Computed values

PBE gives Sc2Pt3Si2 (space group Pbam) an energy of formation of -1.19 eV per atom. r²SCAN+rVV10 predicts that CsPbAs (space group P3m1, no. 156) has an energy of formation of -0.47 eV per atom. HSEsol predicts that Na<sub>2</sub>AuSb (space group Cmcm, no. 63) has an energy of formation of -0.49 eV per atom. r²SCAN+rVV10 predicts that CaPdCl4 (space group P-421m) has an energy of formation of -1.67 eV per atom. r²SCAN+rVV10 predicts that KOs<sub>2</sub>P<sub>2</sub> (space group I4/mmm, no. 139) has an energy of formation of -0.42 eV per atom. PBE gives CrNiP<sub>8</sub> (space group P-31c, no. 163) an energy of formation of -0.25 eV per atom. PBE gives I (space group Immm, no. 71) an energy of formation of 0.07 eV per atom. HSE06 gives BaXeF<sub>8</sub> (space group P422, no. 89) an energy of formation of -1.56 eV per atom. r²SCAN+U predicts that CuNi<sub>4</sub>O<sub>8</sub> (space group Cm, no. 8) has an energy of formation of -0.81 eV per atom. r²SCAN gives K<sub>4</sub>CrAgAs<sub>2</sub> (space group Pmma, no. 51) an energy of formation of -0.40 eV per atom. r²SCAN gives SrCu2Te2 (space group P-3m1) an energy of formation of -0.77 eV per atom. r²SCAN+U gives Mn<sub>3</sub>(BO<sub>3</sub>)<sub>2</sub> (space group R-3, no. 148) an energy of formation of -2.35 eV per atom.